We ran LDA on wz-GaN:Li,Ti with 4.17% Li and 8.33% Ti as percentages of all cation sites (σ = 0, Ga₄₂Ti₄Li₂N₄₈ SQS (one configuration), lowest path found for P reversal of 48 f.u., no constraint on the path) (remark: not checked against measurements) and found that its energy barrier to polarisation reversal, ΔE_b is 93.1 meV per formula unit.
We ran PBE0-D3(BJ)/SMD//B3LYP-D4 on the breaking of the Hf-O bond in a cluster model of HfO₂, Hf(OH)₃-OHf(OH)₃, on reaction with H₃PO₄ in the aqueous phase (microsolvated with 1 extra explicit H₂O, c(etchant) = 1 mol L⁻¹, new group adds to the metal first) (remark: this method missed its lab check; includes the metal's uptake of water; the metal may hold too few waters; forms with a further bridge, which can be much lower, were left out) and found that its ΔG(TS4) vs. separated reactants (Hf–O cleavage, 25 °C) is -62.1 kJ/mol and its ΔG of the product complex vs. separated reactants (25 °C) is -71.2 kJ/mol.
We ran TASK on the As_Ga substitutional defect near the HfO₂/GaAs(110) interface (7.1 Å toward the GaAs interior from interface 2, at the lower (110) face of GaAs against HfO₂, 4 As neighbour shell) (remark: one site in one model; a metastable level in HSE06; the same calculation in HSE06 missed its lab check) and found that its ε(0/-1) − E_VBM, GaAs is 1.50 eV and its ε(-1/-2) − E_VBM, GaAs is 1.42 eV.
When SiH₂I₂ adsorbed on the CH₃-precovered, Si-terminated C54-TiSi₂(111) surface (10.3 CH₃/nm²) (1.36 nm² surface supercell) is calculated with r2SCAN+rVV10//rev-vdW-DF2 (remark: the same calculation in rev-vdW-DF2 missed its lab check on clean surfaces; the surface itself rearranges; the layer rearranges into a lower form than its reference; a pose with a barely broken bond is lower; an adsorbed state may be short-lived; it may split as it lands; the layer has a lower arrangement that the search missed; may include a further rebuilding of the surface; it binds differently on the clean surface), the weakening of adsorption relative to the clean surface (positive if weaker) is 0.04 eV.